Task: estimate the LDA on r²SCAN+rVV10 geometries result for a shorted capacitor of polar (Pca21) Hf0.5Zr0.5O2 (001) between Ti-ended TiN(111) electrodes (8 cation planes thick, ordered alloy, rock-salt TiN strained to fit the film, abrupt single-domain model, polarization counted from cubic fluorite, with W in place of all the outermost cations and 1 O added for each outermost cation at its top interface, polarized toward the top interface) (remark: not checked against measurements; sensitive to spin).
Answer: normal component of the electric field within the film (negative if directed against the polarisation) 6.6 MV/cm